{"compound": "eulytite (Bi4Si3O12)", "method": "revPBE", "optical permittivity ε_opt": 4.07}
{"compound": "tetragonal Ta2ZnO6", "space_group": "P42/mnm", "system": "geometry optimized at the r²SCAN-D4 level", "method": "r2SCAN meta-GGA", "optical permittivity ε_opt": 5.10}
{"compound": "orthorhombic MnLiPO4", "space_group": "Pnma", "method": "GGA-PBEsol", "optical permittivity ε_opt": 3.41}
{"compound": "orthorhombic FeTmO3", "space_group": "Pnma", "method": "BLYP", "optical permittivity ε_opt": 12.4}
{"compound": "orthorhombic InI", "space_group": "Cmcm", "method": "r2SCAN meta-GGA", "optical permittivity ε_opt": 8.20, "lab value": "electronic permittivity = 7.7"}
{"compound": "cubic NaBrO3", "space_group": "P213", "method": "GGA-PBE", "optical permittivity ε_opt": 2.70}
{"compound": "ceria (CeO2)", "space_group": "Fm-3m", "method": "revPBE+D3", "optical permittivity ε_opt": 7.77, "lab value": "electronic permittivity = 5.31 (fluorite)"}
{"compound": "LiNb3O8", "space_group": "P21/c", "system": "on the r2SCAN+D4 structure", "method": "r2SCAN meta-GGA", "optical permittivity ε_opt": 5.18}
{"compound": "orthorhombic Ta2CaO6", "system": "at the r²SCAN equilibrium geometry", "method": "HSE06 hybrid DFT", "remark": "on the structure from r²SCAN", "optical permittivity ε_opt": 4.26}
{"compound": "double perovskite TaYSr2O6", "method": "PBE0", "optical permittivity ε_opt": 3.82}
{"compound": "wurtzite GaN", "space_group": "P63mc", "method": "GGA-PBEsol", "optical permittivity ε_opt": 5.90, "lab value": "electronic permittivity = 5.35 (hexagonal, 298 K)"}
{"compound": "β-CdP2", "space_group": "P43212", "method": "revPBE", "optical permittivity ε_opt": 9.69, "lab value": "CdP2 (tetragonal): electronic permittivity = 7.7 (single crystal, along c, 300 K, infrared reflectivity oscillator fit)"}